Computed values

Crystal  Space group  System  Method  Remark  Voronoi spin population of the atom [electrons]
diamond cubic Si  Fd-3m  Pd on Si's site, charge -1, spin 1/2, about C1 symmetry, nucleus: Si with 4 Si at 2.35 to 2.36 Å, 5.97 Å from the atom with the most spin  PBEsol on HSE06 geometries  not the lowest state that a search found; the ground state is unsure  0.028